With PBE, we obtain for Bi2SeS2 in Pnma (remark: doubtful: it includes the strain energy of another functional's geometry) a mixing energy relative to Bi₂Se₃ and Bi₂S₃ in the Pnma structure of -0.782 meV per atom.